thermal ALD of PtSi on Si-terminated PtSi(011) (axes b < a < c) from Pt(CH3)3Cp, then SiH3CH3 (doses: 10 Pa for 2 s then 100 Pa for 10 s, with 5 s purges) was studied in a mean-field microkinetic model on rev-vdW-DF2 (worse than guessing on published processes) (remark: this model missed its lab check; the model has no sink for the precursor's carbon, so any that stays limits growth; saturation is unsure, as dense layers rebuild the surface; no growth of PtSi, with solid C favoured; that may be false, as this functional puts deposition too far uphill), where its net Pt growth per cycle (100 °C) equals 0.00 atoms/nm², its net Si growth per cycle (100 °C) equals 0.00 atoms/nm², its net Pt growth per cycle (200 °C) equals 0.00 atoms/nm² and its net Si growth per cycle (200 °C) equals 0.00 atoms/nm².
Within CCSD(T)//ωB97X-D3(BJ), dissociative electron ionisation of an isolated SnCl₂Br₂ molecule giving neutral SnCl₂Br, Br⁺ and 2 outgoing electrons (remark: not checked against measurements) is found to have a thermochemical threshold energy at 0 K of 14.70 eV.
Within HSE06 on r2SCAN geometries, a Ga atom (neighbours O at 1.81, 1.81, 1.85 and 1.86 Å; nearest metal Zn at 2.86 Å; 4.75 Å from the defect) at an O vacancy (charge +1; the missing O was bonded to 1 Ga and 2 Zn; nearest metals Ga at 1.8 Å, Zn at 2.1 Å, Zn at 2.2 Å, Ga at 2.9 Å and Ga at 3.3 Å) in amorphous ternary oxide containing gallium and zinc in a mole ratio of 1 to 1 (remark: not checked against measurements; a learned potential made the glass; this method's Ga and In couplings were 30 to 70% too small in two measured radicals; the isotropic part lacks core polarization; this form is never the stable one in HSE06) is found to have an isotropic ⁶⁹Ga hyperfine coupling of 99.0 MHz, a principal ⁶⁹Ga hyperfine value (smallest in size) of 93.0 MHz, a principal ⁶⁹Ga hyperfine value (middle in size) of 94.0 MHz and a principal ⁶⁹Ga hyperfine value (largest in size) of 111 MHz.
the gas-phase bond fission of MoCl₂I yielding MoClI + Cl was studied in CCSD(T)//ωB97X-D3(BJ) (remark: not checked against measurements), where its bond dissociation energy at 0 K equals 3.89 eV.